DFT results

According to r²SCAN-D4//ωB97X-D3(BJ), electron-impact ion-pair formation from gas-phase TaF₃ giving TaF₂⁺ and F⁻ (remark: not checked against measurements) has a thermochemical threshold energy at 0 K of 11.21 eV. At the ωB97X-D3(BJ) level, gaseous Sn(SiH3)2⁻ (doublet, anion of: bis(silyl)tin) shows a zero-point energy of 1.297 eV. At the DFT (r2SCAN) level, iridium (Ir) (Fm3̄m) (stretched along [221], otherwise unconstrained) shows a transverse strain (perpendicular to the load and to [1-10], at 1% tensile strain) of -0.3 %, a transverse strain (perpendicular to the load and to [1-10], at 2.5% tensile strain) of -0.7 % and a transverse strain (perpendicular to the load and to [1-10], at 5% tensile strain) of -1.3 %. According to r²SCAN+rVV10, the band of the bend of SiH bonded to three Si (8 modes per cell) at the reacting site before the step Si-H* + SiCl4 → Si-SiCl3* + HCl on dimerized Si(100) slab (2×1 reconstruction, one terminal H per dimer atom) (A_cell = 1.2 nm²) has a harmonic wavenumber (intensity-weighted mean) of 616 cm-1 and a harmonic wavenumber with D in place of H of 456 cm-1.